Q: What does r2SCAN give for Mg2CuBaSe4 (Cmcm, no. 63)?
A: The absorption cross section per particle volume (C_abs/V) for a small sphere immersed in water, 400 to 700 nm is 3.1 μm²/μm³ and the absorption cross section per particle volume (C_abs/V) for a small sphere immersed in water, 700 to 1350 nm is 12 μm²/μm³.

Q: What does r²SCAN+SOC give for PdBaKH3 (P6_3/mmc, no. 194)?
A: The valence-band spin splitting is 0.00 meV, the valence-band spin-splitting coefficient α is 0.00 eV Å, the magnitude of the conduction-band spin splitting is 0.00 meV and the conduction-band spin-splitting coefficient α is 0.00 eV Å.

Task: estimate the r2SCAN result for Sn4AgCo2 (R-3m, no. 166).
Answer: bandgap calculated with spin–orbit coupling (SOC) 0.00 eV

Q: What does r2SCAN give for MnCr4Nb5 (P4/mmm, no. 123)?
A: The Mn atomic magnetic moment μ(Mn) is 0.42 Bohr magnetons.

Task: estimate the r2SCAN result for Sn2Al2Y3 (Immm, no. 71).
Answer: real relative permittivity (n² − k²) at 633 nm 7.9 and imaginary part of the dielectric constant at a wavelength of 633 nm 20

Q: What does r²SCAN+U+rVV10 give for C3H3LiMnO6 (P213)?
A: The total magnetic moment per atom is 0.0 μB per atom.

Task: estimate the r²SCAN+rVV10 result for BiN9 (P-1, no. 2).
Answer: zz component of the Bi electric-field-gradient tensor in its principal axis system -18.1 ×10²¹ V/m², EFG asymmetry parameter η at the Bi site 0.73, magnitude of the Bi quadrupole coupling constant 184 MHz and highest nuclear quadrupole resonance frequency of bismuth 29.4 MHz

Q: What does r2SCAN give for ReBaO4Cl (Pmn2_1, no. 31)?
A: The zz component of the Ba electric-field-gradient tensor in its principal axis system is 4.91 ×10²¹ V/m², the EFG asymmetry parameter η at the Ba site is 0.65, the magnitude of the Ba quadrupole coupling constant is 28.0 MHz, the highest nuclear quadrupole resonance frequency of barium is 15.0 MHz, the zz component of the Re electric-field-gradient tensor in its principal axis system is 15.7 ×10²¹ V/m² and the EFG asymmetry parameter η at the Re site is 0.27.